Computed values

- layer of atomic N on the ferromagnetic Ni(111) surface, θ_N = 4.2 atoms/nm²: rev-vdW-DF2 (remark: this method missed its lab check on pure metals) mean adsorption energy per N atom (N taken from gaseous NH3 minus 3/2 H2, negative if exothermic) 0.59 eV
- hydroxylated m-HfO2(001) with 7.6 bridging OH per nm², reaction O-H* + (O)2Zr(C5H5)(NMe2)* → (O)3Zr(C5H5)* + HNMe2 (later ligand exchange; following O-H* + ZrCp(NMe2)3 → O-Zr(C5H5)(NMe2)2* + HNMe2 and then O-H* + O-Zr(C5H5)(NMe2)2* → (O)2Zr(C5H5)(NMe2)* + HNMe2; the grafted Zr is bonded to three O of the surface), 1.06 nm² supercell: r2SCAN+rVV10 highest occupied level of the slab (before the step, relative to vacuum) -5.62 eV, lowest unoccupied level of the slab (before the step, relative to vacuum) -2.01 eV, change in the cell's outward dipole (at the transition state, from the surface before the step) -0.06 e Å, Hirshfeld charge of the reacting Hf atom (at the transition state) 0.90 e
- clean Ge(111)-2x2, adatom model, neutral Sn atom on Ge's site, 1.66 nm² surface cell: RPBE//r2SCAN+rVV10 (remark: r2SCAN+rVV10 missed its lab check) segregation energy from the sixth atomic layer to an adatom's place (negative if favourable) -0.68 eV, segregation energy from the sixth atomic layer to the top atomic layer (a site that bears an adatom) (negative if favourable) -0.29 eV, segregation energy from the sixth atomic layer to the top atomic layer (a threefold site) (negative if favourable) -0.28 eV, segregation energy from the sixth atomic layer to the second atomic layer (negative if favourable) -0.26 eV, segregation energy from the sixth atomic layer to the third atomic layer (negative if favourable) -0.10 eV
- CaF2 surface with (111) orientation, reaction CaBr* + F* + HBr(g) → CaBr2* + HF(g) at a top Ca atom (originally bonded to 7 F), 1.52 nm² surface cell: ωB97M-V//r2SCAN+rVV10 (remark: not checked against measurements; a state may be metastable) reaction energy of the ligand's uptake -0.15 eV
- amorphous HfO2 film on amorphous InGa3Zn2O8, Ga vacancy with added 2 H (charge -1; 2.9 Å into the amorphous InGa3Zn2O8 from the interface; nearest its centre are H at 1.0 Å, H at 1.1 Å and O at 1.7 Å) in a stack: PBEsol on HSE06 geometries (remark: atoms' shifts narrowly missed their lab check; one small model of the interface; includes a wider rearrangement of the stack) initial-state In 3d binding-energy shift caused by the defect (one atom 2.9 Å from the defect's centre) -0.04 eV, initial-state Zn 2p binding-energy shift caused by the defect (one atom 2.9 Å from the defect's centre) -0.69 eV, initial-state O 1s binding-energy shift caused by the defect (one atom 3.1 Å from the defect's centre) 0.48 eV, initial-state Ga 2p binding-energy shift caused by the defect (one atom 3.1 Å from the defect's centre) -0.29 eV, initial-state Hf 4f binding-energy shift caused by the defect (one atom 3.4 Å from the defect's centre) 0.33 eV, initial-state In 3d binding-energy shift caused by the defect (one atom 3.5 Å from the defect's centre, the lower in value of 2 sorts there) -0.39 eV
- surface-fluorinated wurtzite ZnO(10-10), θ(F) = 11.9 nm⁻², ligand transfer F* + TiBr4 → Br* + TiFBr3, which hands Br to a top Zn atom (originally bonded to 4 F and 1 O), 1.34 nm² surface cell: RPBE//r2SCAN+rVV10 (remark: not checked against measurements; a ligand has nearly transferred in the adsorbed state; the surface is metastable, as it has a lower form) adsorption energy before reaction (negative if bound) 1.28 eV
- bixbyite In2O3 (Ia-3), Mo on In's site next to interstitial F, charge +1, spin 1/2, on the In site with 6 O at a mean 2.19 Å, about C1 symmetry: HSE06 net spin on all the F atoms 0.02 electrons, net spin on all the In atoms 0.03 electrons, net spin on all the Mo atoms 0.83 electrons, net spin on all the O atoms 0.12 electrons
- near-interface In_Hf in an a-HfO2/a-In3GaZn2O8 stack, distance to interface 2 = 1.2 Å, in a-HfO2, O coordination number 6: r2SCAN (remark: one site in one model; involves a charge at which the stack's own anions bond to each other; the same calculation in HSE06 missed its lab check) transition level above valence band of amorphous In3GaZn2O8 (+1/-1) 0.33 eV
- MgO (magnesium monoxide), Fe interstitial (Fe_i), q = +3, spin state 2S = 5: HSE06 (partly with r2SCAN force constants) + T-matrix (remark: not checked against measurements; the defect's scattering is probably a little low; a charged defect's resonance can depend on the cell's size; leaves out scattering by the defect's spin or reorientation) lowest resonant phonon-scattering frequency (sharp or broad, from the scattering phase shifts) 2.9 THz
- HF-induced splitting of In(OH)2(H2O)-AsH2 (InAs model cluster) at its In–As bond under aqueous conditions, 2 addl. explicit H2O, 1 M etchant, alt. path (not lowest found), ligand association at the metal first: PBE0-D3(BJ)/SMD//B3LYP-D4 (remark: this method missed its lab check; rough, as a constrained structure stands in for a saddle; the metal has fewer neighbors than in many solids, so may react far more easily than its film; the metal may hold too few waters; ωB97M-V's barriers on metals are below measured ones) Gibbs energy barrier at 25 °C (largest rise from the reactants or any minimum reached first) 102.8 kJ/mol
- gas-phase ligand-exchange reaction WHF5 + SiH4 → WH2F4 + SiH3F: r2SCAN-D4//ωB97X-D3(BJ) (remark: not checked against measurements) reaction enthalpy at 298 K -18.0 kJ/mol
- GaN (gallium mononitride), Li-S pair (LiGa–SN), charge 0, spin 1/2, about Cs symmetry, nucleus: Ga with 4 N at 1.94 to 1.95 Å, 3.52 Å from the atom with the most spin: HSE06 (remark: the isotropic part lacks core polarization) principal ⁶⁹Ga hyperfine value (smallest in size) -8.60 MHz, principal ⁶⁹Ga hyperfine value (middle in size) -9.85 MHz, principal ⁶⁹Ga hyperfine value (largest in size) -10.1 MHz
- vacancy of Pt beside an adatom of H in free-standing monolayer 1T-PtSe2: r2SCAN+rVV10 + spin-orbit coupling (remark: the same atoms are lower as another defect; such values missed their lab check) transition level above valence band (+1/0) 0.44 eV, transition level below conduction band (+1/0) 0.96 eV, transition level relative to the vacuum level (+1/0) -5.31 eV
- W(110) loaded with 14.2 F per nm², starting from the bare surface, one impact of a neutral 15 eV Ar atom, θ = 0°, impact point 0.1 Å from the topmost atom, F, trajectory 0.08 Å from F sitting 1.6 Å above the top and 1.37 Å from top-level W, T = 0 K, depth measured downward from the host's top atom, negative above it: r2SCAN molecular dynamics (remark: one trajectory, not a mean) distance from the projectile to its nearest atom (at 1.3 fs) 3.24 Å, distance from the projectile to its nearest atom (at 8.9 fs) 2.59 Å, distance from the projectile to its nearest atom (at 16.6 fs) 1.98 Å, distance from the projectile to its nearest atom (at 24.6 fs) 1.67 Å, distance from the projectile to its nearest atom (at 26.4 fs) 1.69 Å, distance from the projectile to its nearest atom (at 57.4 fs) 2.18 Å
- bare hexagonal La2O3(0001), band of the antisymmetric N-C stretch of CH3 bonded to N (mixed with the rock of CH3 bonded to N; one mode per cell) at the reacting site after the step SiMe3(NMe2) → SiMe3* + NMe2*, 1.2 nm² cell: PBEsol (remark: not checked against measurements; the product may have lower forms) infrared intensity (per cell, field normal to the surface) 4.8 km/mol
- otherwise clean Si(001)-2×1, reaction SnCl3* → SnCl2* + Cl* (decomposition of an adsorbed fragment; the group's Cl moves to a surface Si atom that is three or more bonds from its site, and its Sn atom bonds to a surface Si atom that is three or more bonds from its site) at the two atoms of one dimer (Si-SnCl3 and Si-Cl), 2.36 nm² cell: r2SCAN+rVV10 (remark: this method missed its lab check on barriers; a higher saddle may lie on the way; may be too high, as neighbouring dimers tilt alike at a saddle; the saddle covers only a later part of the step; the saddle covers only part of the step; the surface rearranged as it relaxed) reverse barrier 0.01 eV
- adsorbed AlH(CH3)Cl on Al-terminated NiAl(100): r2SCAN+rVV10//rev-vdW-DF2 (remark: the same calculation in rev-vdW-DF2 missed its lab check on binding energies) harmonic free energy of adsorption at 10 Pa (200 °C) -1.43 eV, harmonic free energy of adsorption at 10 Pa (300 °C) -1.16 eV, harmonic free energy of adsorption at 10 Pa (400 °C) -0.90 eV
- amorphous silicon oxycarbide with 9% C and without H, containing one interstitial Sn atom, charge state q = 0, arithmetic mean over cells: HSE06 on r2SCAN geometries (remark: not checked against measurements; the glass is a bond-switching model; a lower path may be missing) barrier to migrate 10 Å from its lowest site 3.38 eV
- anatase (titanium(IV) oxide), Mn substituting for Ti (MnTi), charge +1, spin 2, about Cs symmetry, nucleus: Mn with 6 O at 1.84 to 1.94 Å, part of the defect and with the most spin: HSE06 (remark: a lower, rearranged state exists; a state with opposed spins is lower; the ground state is unsure) net spin on the atom (in its Voronoi cell) 2.842 electrons, net s spin on the atom (in its PAW sphere) 0.012 electrons, net p spin on the atom (in its PAW sphere) 0.024 electrons, net d spin on the atom (in its PAW sphere) 2.811 electrons
- gaseous SOF, name: fluorooxosulfur: binary-encounter-Bethe (BEB) theory on G0W0 levels//ωB97X-D3(BJ) (remark: not checked against measurements) electron-impact ionization rate coefficient (Maxwellian electrons, kT = 2 eV) 6.1e-17 m³/s, electron-impact ionization rate coefficient (Maxwellian electrons, kT = 3 eV) 5.8e-16 m³/s, electron-impact ionization rate coefficient (Maxwellian electrons, kT = 5 eV) 4.6e-15 m³/s, electron-impact ionization rate coefficient (Maxwellian electrons, kT = 10 eV) 2.9e-14 m³/s
- amorphous ternary oxide containing indium and zinc in a mole ratio of 5 to 1, O atom (bonded to 3 In at 2.05 to 2.09 Å), sample 4, generated by quenching, no defect introduced: r2SCAN (remark: such values missed their lab check; a learned potential made the glass) quadrupole coupling C_Q of ¹⁷O 5.01 MHz, field-gradient asymmetry η 0.14
- atomic Cl adsorbed on Si-terminated C54-TiSi2(111) precovered with 1.7 C6H6 per nm², surface cell area 1.82 nm²: optB88-vdW//rev-vdW-DF2 (remark: the same calculation in rev-vdW-DF2 missed its lab check on clean surfaces) adsorption energy (negative if bound) -3.36 eV
- lone Mn adatom at a square-microfaceted A step on Rh(111): transition-state theory on RPBE with PBEsol's prefactor (remark: the same calculation in r2SCAN+rVV10 missed its lab check on barriers) rate per path of hopping on the terrace (25 °C) 2.6e+10 s⁻¹, rate per path of hopping on the terrace (100 °C) 6.4e+10 s⁻¹
- amorphous ternary oxide containing indium and zinc in a mole ratio of 2 to 1, O atom (bonded to 4 In at 2.14 to 2.28 Å), sample 6, generated by quenching, no defect introduced: HSE06 on r2SCAN geometries (remark: such values missed their lab check; a learned potential made the glass) quadrupole coupling C_Q of ¹⁷O -2.76 MHz
- GaN (wurtzite), Zn content 37.5% and Mo content 12.5% of cation sites, fully relaxed, one Ga24Zn18Mo6N48 SQS, lowest unconstrained polarization switching pathway found for 48 f.u.: HSE06 on r2SCAN+rVV10 geometries (remark: a structure wasn't relaxed in its final electronic state; a structure has almost no gap, so the k-mesh may be too coarse) computed band gap (at the transition state) 0.5 eV
- SiH4 adsorbed on Mo(321) with a precoverage of 3.6 N(CH3)2 nm⁻², surface cell area 1.11 nm²: rev-vdW-DF2 (remark: this method missed its lab check on clean surfaces; an adsorbed state may be short-lived; only a state on top of the layer, and a chemisorbed one may have been missed; it may split as it lands) adsorption energy (negative if bound) -0.18 eV
- (-111) crystal plane of beta-phase ZrF4, as a surface, reaction ZrI2* + F* + SiI4(g) → ZrI3* + SiFI3(g) at a top Zr atom (originally bonded to 6 F), 1.80 nm² surface cell: r2SCAN+rVV10 (remark: not checked against measurements) reaction energy of the ligand's uptake 0.04 eV
- bare Ta(110) surface, C atom (bonded to O and Mo, and to 3 Ta of the surface; one of 4 alike) of intact adsorbed Mo(CO)6, adsorbate coverage of 0.81 per nm²: RPBE ΔSCF on r2SCAN+rVV10 geometries (remark: not checked against measurements) core-level C 1s binding-energy shift (relative to C bonded to O and Mo in gaseous hexacarbonylmolybdenum, after adding the adsorbate-free surface's work function) -4.13 eV
- oxygen interstitial near the heterointerface of an amorphous ZrO2 film on amorphous Al2O3, in amorphous Al2O3, 1.5 Å from interface 1, coordinated by 1 Al and 3 Zr in charge state +2 and by 3 Al and 1 Zr in charge state -2: r2SCAN (remark: one site in one model; includes a wider rearrangement of the stack; not converged with the cell's size; the same calculation in HSE06 missed its lab check) effective correlation energy U (charge -1) -1.38 eV
- α-cristobalite SiO2(101) with 4.9 single silanols per nm², reaction O-H* + POCl3 → O-POCl2* + HCl (first ligand exchange), 1.63 nm² cell: HSE06-D3(BJ)//r2SCAN+rVV10 with a ωB97M-V cluster correction (remark: r2SCAN+rVV10 missed its lab check on barriers) activation barrier (from the adsorbed state) 1.66 eV, transition-state energy (relative to the separated reactants) 0.92 eV, reverse barrier (from the adsorbed products) 2.34 eV
- InP (indium monophosphide), Ba substituting for In (BaIn), charge state -1, free-carrier scattering neglected, defect concentration 1 × 10²⁰ cm⁻³, T = 300 K, RTA: r2SCAN + T-matrix and Boltzmann transport (remark: this method missed its lab check on dopants that give free carriers; the defect's scattering is probably a little low; rough, as an atom is too loosely held to be harmonic; its structure depends on the supercell's size) phonon frequency (below which 50% of the heat is carried) 1.8 THz, phonon mean free path (below which 50% of the heat is carried) 140 nm
- m-zirconium(IV) oxide, Hf-Sc pair (HfZr–ScZr), in the q = -1 charge state: r2SCAN (remark: such values missed their lab check, which had only other elements) initial-state Zr 3d binding-energy shift from the perfect crystal (one atom 3.9 Å from the defect's centre) -0.23 eV, initial-state Zr 3d binding-energy shift from the perfect crystal (one atom 4.0 Å from the defect's centre) -0.15 eV, initial-state Zr 3d binding-energy shift from the perfect crystal (one atom 5.1 Å from the defect's centre) -0.24 eV